Calculated properties

With r2SCAN molecular dynamics, we obtain for the recoil ejection of ZnF from the surface of non-crystalline InGaZnO4 with OH, rearranged, then with added HF at an areal density of 3.4 nm⁻² (outward-normal kick to the whole ZnF group incl. shared ligands, 3 Zn-O and 1 F-Zn bonds to the surface, Zn 1.29 Å below the highest atom, 1.16 nm² cell, 0 K, one trajectory, 8.927 eV recoil, departing fragment = kicked atoms plus ligands that stayed on them, minus any that broke away) (remark: may be off, as the trajectory didn't conserve energy well; a learned potential made the glass) a local magnetic moment of the ejected fragment (atomic spheres) at 119.8 fs of 0.00 μB, a local magnetic moment of the ejected fragment (atomic spheres) at 154.3 fs of 0.00 μB and a local magnetic moment of the ejected fragment (atomic spheres) at 203.78 fs of 0.00 μB.

With r2SCAN molecular dynamics, we obtain for the recoil ejection of HfCl from the surface of chlorinated monoclinic HfO2(-111) with 2.3 terminal Cl per nm² and 6.9 bridging Cl per nm² (22.87 eV recoil along the outward surface normal applied to HfCl as a unit, bridging ligands included, 4 Hf-O, 2 Hf-Cl and 2 Cl-Hf surface bonds, Hf 2.16 Å beneath the topmost atom, 1.31 nm² supercell, T = 0 K, single MD trajectory, fragment taken as the kicked atoms with any ligands carried along, less any that detached) (remark: may be off, as the trajectory didn't conserve energy well) a local magnetic moment of the ejected fragment (atomic spheres) at 113.14 fs of 0.00 μB, a local magnetic moment of the ejected fragment (atomic spheres) at 149.85 fs of 0.00 μB, a local magnetic moment of the ejected fragment (atomic spheres) at 191.74 fs of 0.00 μB, a local magnetic moment of the ejected fragment (atomic spheres) at 234.13 fs of 0.00 μB, a local magnetic moment of the ejected fragment (atomic spheres) at 273.16 fs of 0.00 μB and a local magnetic moment of the ejected fragment (atomic spheres) at 316.35 fs of 0.00 μB.